Simulation summary

We ran HSE06 ΔSCF on r²SCAN geometries on the O$_\text{i}$–Si$_\text{Hf}$ complex in monoclinic ZrHfO$_4$ in Pc, no. 7 (polar orthorhombic phase, Hf and Zr in alternate (001) planes, charge 0, atom: O with 1 O at 1.44 Å, 1 Si at 1.74 Å and 1 Zr at 2.80 Å, part of the defect) (remark: such values missed their lab check) and found that its ΔE$_B$(O 1s) relative to the perfect-crystal O site average is 1.88 eV.